## MgCp2 adsorbed on α-cristobalite SiO2(101) with 4.9 Si-CH3 per nm², molecular adsorbate, areal density 0.61 nm⁻²
ωB97M-V//r²SCAN+rVV10 results
remark: not checked against measurements
adsorption energy, negative when adsorption is favourable: -0.60 eV

## SiH4/Si(100)-(2×1) with NH2 and H on opposite ends of each dimer and every NH2 on the same side of the row, molecular adsorbate, areal density 0.85 nm⁻²
r²SCAN+rVV10 results
remark: not checked against measurements
adsorption energy, negative when adsorption is favourable: -0.20 eV

## MoO2Cl2(ads) on bare monoclinic-phase HfO2(-111), molecular adsorbate, areal density 0.76 nm⁻²
RPBE-D3//r²SCAN+rVV10 results
remark: not checked against measurements
adsorption energy, negative when adsorption is favourable: -2.04 eV

## H2S adsorbed on the clean α-Al2O3(0001) surface, molecular adsorbate, areal density 0.73 nm⁻²
RPA@PBEsol//r²SCAN+rVV10 results
remark: at best metastable, as a reacted form is lower in r2SCAN+rVV10
adsorption energy, negative when adsorption is favourable: -0.82 eV